First-principles data

hexagonal Ni6CuGe (P-6m2), neutral vacant nickel site (site 1 of 2), 24-atom host supercell
functional: N12
mean density of states in a window of roughly ±0.4 eV centred on E_F: 1.302 states/eV per atom
spin polarisation near the Fermi level: -16.81 %
net magnetic moment of the simulation cell (spin only): 2.872 μ_B
highest spin magnetic moment among all atomic sites: 0.216 μ_B

WRuCu2Al6 (Amm2), neutral Ru-on-Al antisite (site 1 of 6), 30-atom cell
functional: DFT-HSE06
mean density of states in a window of roughly ±0.4 eV centred on E_F: 0.335 states/eV per atom

tetragonal Ag15InSn4 (P4/mmm), neutral tin antisite on the silver site (site 4 of 6), 40-atom host supercell
functional: DFT-r2SCAN
average outward displacement of the defect's nearest neighbors: 0.060 Å
maximum displacement of a host atom from its unrelaxed position: 0.117 Å

cubic Nb3Mo5 (Im-3m), titanium-on-niobium substitution, 1 out of 12
functional: DFT-r2SCAN
substitution energy: -0.06 eV

La3Ru2Cu4 (C2/m), (001) surface, 8.0 Å film
functional: optB86b-vdW
remark: doubtful: it includes the strain energy of another functional's geometry
E_surf: 1.19 J m-2

trigonal BaSrPt (P3m1)
functional: DFT-r2SCAN
enthalpy of formation: -0.70 eV atom⁻¹

hexagonal HfMoSi(10-10) surface (P-62m), 12.1-Å-thick slab
functional: DFT-HSE06
calculated band-gap energy: 0.00 eV

tetragonal ScAg4(110) surface (I4/m), 4.6-Å-thick slab
functional: MVS
calculated band-gap energy: 0.00 eV

orthorhombic ZrP2O7(001) surface (Pnnm), 10.9-Å-thick slab
functional: DFT (LDA)
remark: doubtful: it includes the strain energy of another functional's geometry
E_surf: 1.27 J m-2

tetragonal Sc2TaNbGe2(001) surface (P-4m2), 22.1-Å-thick slab
functional: DFT-HSE06
mean density of states in a window of roughly ±0.2 eV centred on E_F: 0.691 states/eV per atom

tetragonal Sr2AlO3H (I4mm), neutral vacant hydrogen site, 35-atom host supercell
functional: DFT-r2SCAN
average outward displacement of the defect's nearest neighbors: 0.004 Å
maximum displacement of a host atom from its unrelaxed position: 0.017 Å

cubic TaFeRhZn(110) surface (F-43m), 8.5-Å-thick slab
functional: DFT-r2SCAN
magnetic moment per atom: 0.32 μB/atom

tetragonal MgPt2Al(110) surface (P4/mmm), 8.2-Å-thick slab
functional: r²SCAN+SOC
mean density of states in a window of roughly ±0.2 eV centred on E_F: 0.410 states/eV per atom

cubic V3Mo (Fm-3m), neutral vacant molybdenum site, 32-atom supercell, V-rich conditions
functional: PET-OMAD-S (machine-learned potential)
formation energy E_f: 3.04 eV

Ag8Cu, slab model of the (001) surface, ~11 Å thick ({311} of the parent cubic lattice), outermost Ag replaced by Hg
functional: DFT-r2SCAN
mean density of states in a window of roughly ±0.2 eV centred on E_F: 0.259 states/eV per atom

tetragonal MgSc2Hf (P4/mmm)
functional: SevenNet-0 (machine-learned potential)
lowest zone-centre optic mode frequency (negative when imaginary): 75.23 cm⁻¹